Within PBE+D3(BJ), 1T-tantalum disulphide (+1% uniaxial strain along [1-100], other dimensions held) is found to have a lowest optical-branch frequency at the BZ center (negative for an imaginary mode) of 224.2 cm⁻¹.
Within DFT-PBE, γ-pentatantalum trisilicide (+2% biaxial strain in the (0001) plane) is found to have an average DOS within approximately ±0.4 eV of the Fermi level of 0.670 states/eV per atom, an elastic strain energy of 17.82 meV per atom and a ⟨σ_∥⟩ (tension positive) of 8.536 GPa.
Au₃Pd₅Sn₈ (space group Pm) was studied in DFT-PBE (remark: doubtful: it includes the strain energy of another functional's geometry), where its formation energy equals -0.29 eV/atom.
Within DFT-PBEsol, NiGeC (space group F4̄3m) is found to have a calculated density of 6.869 g/cc, a ⟨d_NN⟩ of 2.241 angstrom, a lattice parameter a of 5.175 angstrom and a ⟨d⟩ from the Ge site to its 4 NNs of 2.241 angstrom.
GeSi₁₅ (space group Amm2) (+1.5% biaxial strain in the (010) plane, other dimensions held) was studied in DFT-r2SCAN, where its hole conductivity effective mass (directional harmonic mean) equals 0.213 mₑ, its elastic strain energy equals 6.589 meV per atom and its ⟨σ_∥⟩ (tension positive) equals 3.403 GPa.
Within DFT-HSE06, yttrium orthoscandate (space group R32) is found to have a calculated min. direct gap of 6.298 eV.
Within DFT-PBE, NaBiH₆ (space group R3̄) (+0.75% biaxial strain in the (0001) plane) (remark: doubtful) is found to have a mean atomic volume of 14.0 Å^3/atom.
Ba₂LaSbO₆ (space group R3̄) (-2% biaxial strain in the (0001) plane) was studied in DFT-PBE (remark: doubtful), where its CBM effective mass equals 0.64 mₑ.
Within SevenNet-l3i5 (machine-learned potential), yttrium orthoniobate (space group P2₁) is found to have a K_0 of 138 GPa.
PbHfH₆ (space group C2/m) was studied in DFT-PBEsol, where its mean atomic volume equals 8.4 Å^3/atom.
NbMoCN (space group P3m1) (+3% uniaxial strain along [1-100]) was studied in DFT-PBEsol, where its calculated VBM–CBM gap equals 0.00 eV.
Within r2SCAN+rVV10, SrLuCuS₃ (space group Cmcm) is found to have a hole conductivity effective mass (directional harmonic mean) of 0.678 mₑ.
Within DFT (LDA), hexagonal La2O3 (space group P-3m1) is found to have a mean clamped-ion dielectric constant of 4.786, a zero-frequency electronic refractive index (directional average) of 2.188 and a birefringence n_∥ − n_⊥ relative to the optic axis of -0.025. In the lab, La2O3 (P-3m1) shows an electronic permittivity of 4 (from refractive index squared) and a refractive index of 1.89 (at 2000 nm).
Within DFT-PBE, Ni4SiGe3 (space group R3) is found to have a calculated density of 7.769 g/cc, a ⟨d_NN⟩ of 2.410 angstrom, a lattice parameter a of 6.668 angstrom, a unit-cell edge length c of 8.007 angstrom and a ⟨d⟩ from the Ni site to its 13 NNs of 2.681 angstrom.
Within DFT-PBEsol, MoCoSi (space group F4̄3m) is found to have a K_0 of 223 GPa.
Within DFT-PBE, HfZrV₂O₈ (space group C222) is found to have a formation energy of -2.86 eV/atom.